DFT results

Calculations on Ca3Pd2Ga3Ge [P-62m] with r2SCAN meta-GGA yield a Re(ε) at 633 nm of -0.35 and an ε_2 at 633 nm of 17.
With r2SCAN meta-GGA, we obtain for Sr2RhH7 [C2/c] an electron effective mass m_e* at 4° from c of 0.92 m0, an electron eff. mass (4° off the (100) normal) of 1.8 m0 and an electron mass parallel to the b-axis of 3.5 m0.
With r2SCAN meta-GGA, we obtain for Li2Sr3Zn2P4 [P-3m1] an occupation n_3d per Zn atom of 10, a band center ε_3d − E_VBM of occupied Zn states of -7.15 eV, an occupation n_3p per P atom of 4.9 and a band center ε_3p − E_VBM of occupied P states of -1.84 eV.
Calculations on Sc6Ni5Rh [Cmmm] with r2SCAN meta-GGA yield a Re(ε) at 633 nm of -1.6 and an ε_2 at 633 nm of 6.9.